DFT results

crystal; symmetry; system; method; remark; result
VMo4Si3; I4/mcm; (1 0 1) facet, 10.7 Å slab; DFT (PBEsol); -; average DOS within approximately ±0.2 eV of the Fermi level 0.847 states/eV per atom
chalcopyrite CuBS2; -; As_B defect, 1 out of 10; optB88-vdW; doubtful: it includes the strain energy of another functional's geometry; ΔE_sub 2.72 eV
NbCuIn2; P4/mmm; neutral In_Nb defect, simulation box of 32 atoms; DFT (PBEsol); -; average DOS within approximately ±0.4 eV of the Fermi level 0.390 states/eV per atom
Hf3ZrS8; R-3m; sheet, 1 layer; DFT-LDA; -; E_vac − E_CBM 5.46 eV
InAl2NP2; I-4m2; Se_N defect, 1 out of 5; mTASK; -; "theoretical widest gap in the density of states around E_F 1.302 eV; theoretical energy gap between occupied and unoccupied states 0.000 eV"
HfTi2Si2; P4/mbm; -; MGGAC; -; average DOS within approximately ±0.2 eV of the Fermi level 0.692 states/eV per atom
Y4Pd2Ag; R-3m; (10-11) facet, 8.4 Å slab; HISS; -; average DOS within approximately ±0.2 eV of the Fermi level 0.695 states/eV per atom
Mo4GaGeC2; P-6m2; (11-20) facet, 7.7 Å slab; r2SCAN+SOC; doubtful: it includes the strain energy of another functional's geometry; surface formation energy 2.16 J m-2
Lu2TiO5; Cmcm; (0 0 1) facet, 10.3 Å slab; vdW-DF; doubtful: it includes the strain energy of another functional's geometry; surface formation energy 1.38 J m-2
CrBO4; I-4; neutral B_i defect, simulation box of 30 atoms; vdW-DF-cx; -; "net spin magnetization integrated over the cell 8 μ_B; maximum local spin moment 2.871 μ_B"
Ta2MoMn; P4/mmm; (1 1 0) facet, 6.6 Å slab; HSE06 hybrid DFT; -; "average DOS within approximately ±0.2 eV of the Fermi level 0.661 states/eV per atom; maximum local spin moment 3.843 μ_B"
VWGe4; P4/mmm; -; DFT (PBEsol); -; "average DOS within approximately ±0.2 eV of the Fermi level 0.376 states/eV per atom; isotropic shear modulus μ (Hill approximation) 133.3 GPa; Young's modulus (Voigt–Reuss–Hill average) 316.9 GPa; second-order elastic constant C11 281.4 GPa; second-order elastic constant C12 135.7 GPa; second-order elastic constant C13 85.63 GPa"
Ni2Si; Pmmn; neutral Ni-on-Si antisite, 36-atom cell, Si-rich; r2SCAN meta-GGA; -; ΔE_f 2.94 eV
indium(III) phosphide; -; neutral V_P defect, simulation box of 32 atoms; DFT (PBEsol); doubtful; "net spin magnetization integrated over the cell 0.309 μ_B; maximum local spin moment 0.012 μ_B"
La3Pd6Zn2Al; P-3m1; -; DFT (PBEsol); -; "average DOS within approximately ±0.4 eV of the Fermi level 0.504 states/eV per atom; second-order elastic constant C11 136.4 GPa; second-order elastic constant C12 74.72 GPa; second-order elastic constant C13 50.89 GPa; second-order elastic constant C33 122.1 GPa; second-order elastic constant C44 -1.95 GPa"
MgZn2O3; P3m1; Li_Zn defect (site 4 of 4), 1 out of 16; r2SCAN+rVV10; -; ΔE_sub 0.93 eV